DFT results

[hybrid DFT (HSE06)] Ag3Pt2Y (Imm2): E_f = -0.5 eV per atom
[DFT (PBEsol)] SnCdS2 (C2/m), -1.2% biaxial strain in the (001) plane (remark: without LO-TO splitting): maximum zone-center phonon frequency (no LO-TO splitting) = 245 cm-1
[PET-OMAD-S (machine-learned potential)] ordered MgAuAl0.5Ga0.5 (P-4m2): highest zone-center phonon frequency of the computed cell = 279.5 cm-1, mixing enthalpy with respect to F-43m MgAuGa and F-43m MgAuAl = -0.182 meV atom⁻¹
[DFT (r2SCAN)] Zr3SnCGe3 (P3m1): calculated density = 6.181 g cm⁻³, ⟨d_NN⟩ = 2.472 Å, a = 3.292 Å, c-axis length = 17.81 Å, mean first-shell distance ⟨R⟩ for the Zr site = 2.776 Å